DFT results

With r2SCANh, we obtain for Ca11ZrC24 in C2/m a calculated band gap with spin-orbit coupling of 1.14 eV.

Calculations on Mg11Hg4PdTe16 in No. 121 with HSEsol yield a calculated band gap with spin-orbit coupling of 0.60 eV, a density of 5.11 g/cm³ and an energy above competing phases of 62 meV/atom.

With HSE06, we obtain for Na7CuMo4O16 in P2/m a calculated band gap with spin-orbit coupling of 2.95 eV.

With HSEsol, we obtain for Ba23PbMo8O48 in No. 2 a calculated band gap with spin-orbit coupling of 2.66 eV, a density of 6.29 g/cm³ and an energy above competing phases of 33 meV/atom.

Calculations on Ca7Pb2Ge7F48 in No. 146 with HSE06 yield a calculated band gap with spin-orbit coupling of 4.79 eV.

With HSEsol, we obtain for MgAl6GeN8 in No. 4 a calculated band gap with spin-orbit coupling of 4.93 eV, a density of 3.65 g/cm³ and an energy above competing phases of 13 meV/atom.

Calculations on LiCd2Al5Te10 in C2 with HSE06 yield a calculated band gap with spin-orbit coupling of 2.32 eV.

With HSE06, we obtain for K3Sr16Sm5SbAsS22 in No. 8 (remark: 4f levels left out) a calculated band gap with spin-orbit coupling of 1.87 eV.